Simulation summary

| crystal | symmetry | system | method | remark | substitution energy [eV] |
|---|---|---|---|---|---|
| RuWO5 | No. 38 | point defect S_{O} (next to 2 Ru and 1 W), 1 in 20 | DFT-HSE06 | doubtful: the cells may differ in a second way, such as a distortion that only some of them made, so their differences needn't come from the stated change | 2.54 |
| NbMnFeAl | No. 216 | point defect Ta_{Nb}, 1 in 8 | DFT-PBEsol | - | -0.20 |
| TiMoSi | No. 157 | point defect Hf_{Ti}, 1 in 9 | DFT-HSE06 | - | 0.06 |
| Ba2AuCu3As4 | No. 21 | point defect P_{As} (site 1 of 3), 1 in 12 | DFT-HSE06 | - | 0.26 |
| eulytite (bismuth orthosilicate) | - | point defect Pd_{Si}, 1 in 6 | DFT-PBEsol | - | 10.03 |
| Hf4AlP | No. 97 | point defect Zr_{Hf}, 1 in 16 | DFT-r2SCAN | - | -0.08 |
| PTO | No. 15 | point defect Sb_{Pb} (site 2 of 2), 1 in 8 | DFT-r2SCAN | doubtful: it includes the strain energy of another functional's geometry | 1.70 |
| BaCo2Si2 | No. 139 | point defect Ga_{Si}, 1 in 10 | DFT-r2SCAN | - | 0.70 |
| HfTiSb | No. 129 | point defect In_{Sb}, 1 in 8 | TM | doubtful: it includes the strain energy of another functional's geometry | 1.37 |
| MgBeSi2As4 | I-4 | Sb substituting for Si (site 2 of 2), 1 in 16 | SCAN+rVV10 | doubtful: it includes the strain energy of another functional's geometry | 1.37 |
| TlSe-type InGaTe2 | I4/mcm | Sb substituting for In, 1 in 8 | optPBE-vdW | doubtful: it includes the strain energy of another functional's geometry | 1.62 |
| Zr7P4 | No. 2 | point defect As_{P} (site 4 of 4), 1 in 16 | DFT-HSE06 | - | 0.44 |
| Ca3SiO | No. 74 | point defect P_{O}, 1 in 6 | DFT-HSE06 | doubtful: it includes the strain energy of another functional's geometry | 6.11 |
| ordered Ba0.25Ca0.75Al2 | No. 8 | point defect Sn_{Al} (site 2 of 4), 1 in 24 | DFT-HSE06 | - | -0.25 |
| In2Ga2BAs5 | No. 119 | point defect P_{As} (next to 4 Ga), 1 in 25 | r2SCAN+SOC | - | -0.12 |
| HfNb2Mo3N6 | No. 149 | point defect W_{Nb} (site 2 of 2), 1 in 6 | DFT-HSE06 | doubtful: it includes the strain energy of another functional's geometry | 1.89 |